DFT results

Compound & System & Theory & Remark & Result \\
\hline
amorphous SiO$_{2}$ surface bearing 4.1 OH groups per nm² & reaction RuCpEt(CO)2 → Ru(C5H5)Et(CO)* + CO (RuCpEt(CO)2 = dicarbonyl(cyclopentadienyl)(ethyl)ruthenium), 1.45 nm² surface unit cell, gas-phase pressure of 10 Pa & transition-state theory on r2SCAN+rVV10 & this method missed its lab check on sticking probabilities; one patch of a glass that a learned potential made; the slab has a lower form; with estimated vibrations & log10 of the net rate per site in s⁻¹, ignoring competing reactions (150 °C) -17.3; log10 of the net rate per site in s⁻¹, ignoring competing reactions (250 °C) -14.1; log10 of the net rate per site in s⁻¹, ignoring competing reactions (350 °C) -12.0; log10 of the net rate per site in s⁻¹, ignoring competing reactions (450 °C) -10.4 \\
amorphous Al2O3 with 7.2 OH per nm² & reaction Mo(CO)6 → Mo(CO)5* + CO at a full inhibitor layer of bis(dimethylamino)dimethylsilane (bound by SiMe2(NMe2)2 + H* → SiC4H12N* + C2H7N; 1.8 per nm²), 1.11 nm² cell, gas at 10 Pa & transition-state theory on r2SCAN+rVV10 & not checked against measurements; one patch of a glass that a learned potential made; the slab has a lower form; with estimated vibrations & log10 of the net rate per site in s⁻¹, ignoring competing reactions (150 °C) -13.5; log10 of the net rate per site in s⁻¹, ignoring competing reactions (250 °C) -11.1; log10 of the net rate per site in s⁻¹, ignoring competing reactions (350 °C) -9.4 \\
β-Si3N4(0001) with 6.0 OH and 6.0 NH per nm² & reaction N-H* + Hf(NO3)4 → N-Hf(NO3)3* + HNO3, 1.50 nm² cell, gas at 10 Pa & transition-state theory on optB88-vdW//r2SCAN+rVV10 & r2SCAN+rVV10 missed its lab check on sticking probabilities; includes a surface proton's move; other bonds change too; the slab has a lower form; with estimated vibrations & log10 of the net rate per site in s⁻¹, ignoring competing reactions (150 °C) -12.8; log10 of the net rate per site in s⁻¹, ignoring competing reactions (250 °C) -8.1; log10 of the net rate per site in s⁻¹, ignoring competing reactions (350 °C) -5.9; log10 of the net rate per site in s⁻¹, ignoring competing reactions (450 °C) -5.4 \\
pristine Ru(0001) & reaction SiH2(NEt2)2 → SiH(NEt2)2* + H* (SiH2(NEt2)2 = bis(diethylamino)silane), 1.57 nm² surface unit cell, gas-phase pressure of 10 Pa & transition-state theory on r2SCAN+rVV10 & this method missed its lab check on sticking probabilities; an upper limit; no saddle was found & log10 of the net rate per site in s⁻¹, ignoring competing reactions (150 °C) 4.3; log10 of the net rate per site in s⁻¹, ignoring competing reactions (250 °C) 4.2; log10 of the net rate per site in s⁻¹, ignoring competing reactions (350 °C) 4.2; log10 of the net rate per site in s⁻¹, ignoring competing reactions (450 °C) 4.2 \\